compound, space group, system, functional, result
orthorhombic Pt2Cu5Zn, "Pbam, No. 55", "neutral Zn-on-Cu antisite defect (site 3 of 3), supercell size: 32 atoms, reference: pure elements", r2SCAN, E_form -0.58 eV
delafossite PtCoO2, -, "Te replacing Pt, substituted fraction x = 1/7", r2SCAN, density of states N(E) averaged over approximately EF ± 0.4 eV 0.327 states/eV per atom